Simulation summary

Crystal  Space group  Case  Functional  Remark  Substitution energy [eV]
Hf5PtZn4  P4/mmm  Hg_Zn (next to 8 Hf, 1 Pt and 5 Zn), sublattice concentration 1/16  DFT (r2SCAN)  -  0.63
InGeO3  P-31m  Al substituting for Ge, 1 in 6  MACE-MPA-0 (machine-learned potential)  -  -1.79
Ti5Ga2Sn  Fmmm  Al_Sn, sublattice concentration 1/4  DFT (LDA)  doubtful: it includes the strain energy of another functional's geometry  0.55
Hf3Co2Cu  P4/mmm  Pd_Cu, sublattice concentration 1/4  DFT-PBEsol  doubtful: the cells may be in different spin or electronic states, so their differences needn't come from the stated change  -0.95
Mo2PtAl9  R3  Zn_Al (site 3 of 5), sublattice concentration 1/36  r2SCAN+SOC  -  0.55
Nb3S4  P63/m  Rh substituting for Nb, 1 in 12  DFT-PBEsol  -  2.39
NbWMoCu  F-43m  Pd_Cu, sublattice concentration 1/8  SevenNet-0 (machine-learned potential)  -  -0.65
α2-trititanium aluminide  -  Re_Al, sublattice concentration 1/6  TM  -  1.50
wolframite-type magnesium tungstate  P2/c  Sb_W, sublattice concentration 1/4  DFT-PBEsol  -  5.15
Zn2TiO4 (zinc orthotitanate)  P4322  Ta_Ti, sublattice concentration 1/4  DFT-PBEsol  -  1.40
HfTi2SiC4  P3m1  Zr_Ti (site 1 of 2), sublattice concentration 1/8  TM  doubtful: it includes the strain energy of another functional's geometry  0.15
CuZn8  I4/mmm  In_Zn (next to 2 Cu and 10 Zn), sublattice concentration 1/24  DFT-PBEsol  -  0.67
HgZn2O3  Fdd2  In_Zn (site 1 of 3), sublattice concentration 1/8  SevenNet-0 (machine-learned potential)  -  -0.26
Ru3IrNiAl5  P4mm  Pt_Ni, sublattice concentration 1/4  optB88-vdW  doubtful: it includes the strain energy of another functional's geometry  -0.79
Cs4RhO4  I4/m  N_O, sublattice concentration 1/16  DFT (r2SCAN)  not the ground state  4.02
Mg2Cd3Se5  I-4m2  Bi_Se (site 1 of 3), sublattice concentration 1/25  DFT (r2SCAN)  -  3.00